DFT results

AM05 predicts that ScNi$_2$TaO$_6$ in No. 146 (remark: doubtful) has an effective mass of electrons of 3.54 m0.
PET-OMat-S (machine-learned potential) gives Ba$_5$Ga$_6$ in No. 187 a K$_0$ of 25 GPa.
Stillinger-Weber (force field) gives Cd$_2$Hg$_2$SeTe$_3$ in No. 1 a VRH shear modulus G of 18.31 GPa, an aggregate Young's modulus Y (VRH) of 48.31 GPa, a highest Gamma-point phonon wavenumber of the calculated cell of 220.6 cm-1, a total energy with respect to the Amm2-ordered phase of 4.896 meV per atom, a ν$_H$ of 0.320 and a v$_L$ (polycrystal) of 3.143 km/s.
HSE06+BSE gives Ba$_3$Hf$_2$O$_7$ in No. 139 a binding energy E$_b$ of the lowest-energy direct exciton of 0.495 eV, a first bright exciton energy E$_X$ of 4.832 eV and a RI at 589 nm (incl. excitons) of 2.059.